Y2FeAu [P4/mmm, No. 123], (001)-plane biaxial strain: -1.5% by DFT (PBEsol) (remark: doubtful) → magnetic moment 0.01 Bohr magnetons per atom
MoCo3Si5 [P3m1, No. 156] by DFT (PBEsol) → electronic density of states near the Fermi level (within about 0.2 eV) 0.233 states/eV per atom
delafossite AgScO2 [R-3m] by HSE06 hybrid DFT → volume per atom 13.8 Å^3/atom
In5N2P2Sb [I-4m2, No. 119] by PET-OMat-S (machine-learned potential) → GH 24.96 GPa, Young's modulus (Voigt–Reuss–Hill average) 66.59 GPa, elastic stiffness coefficient c11 100.7 GPa, elastic stiffness coefficient c12 48.08 GPa, elastic stiffness coefficient c13 54.08 GPa, elastic stiffness coefficient c33 89.17 GPa
Ag2ZnSnSe3Te [Cm, No. 8] by HSE12 → calculated energy gap 0.91 eV
MnF3 [C2/c], spins up-down-up-down by DFT (PBEsol) → electronic density of states near the Fermi level (within about 0.4 eV) 0.548 states/eV per atom, maximum local spin moment 3.385 μB, energy relative to the ferromagnetically initialized state 354.9 meV per Mn atom; vs experiment: MnF3 (monoclinic, C2/c): ordered moment 4 μB (for Mn, neutron diffraction)
BiSb3S3Te3 [Imm2], at 4 GPa by DFT (PBEsol) → volume per atom 25.1 Å^3/atom
AuAl [P2_1/m, No. 11], ε_[001] = +1.5%, uniaxial by HSE06 hybrid DFT → electronic density of states near the Fermi level (within about 0.2 eV) 0.206 states/eV per atom